| crystal | system | functional | remark | ⁴⁷Ti QCC [MHz] |
|---|---|---|---|---|
| rutile TiO₂ | Ta incorporated on the Ti sublattice (TaTi), charge 0, spin 1/2, about C2v symmetry, nucleus: Ti with 6 O at 1.86 to 2.03 Å, 2.86 Å from the atom with the most spin, the lower in isotropic coupling's size of 2 such | PBEsol on HSE06 geometries | not checked against measurements; the defect's images may have set the spin's place | 22.0 |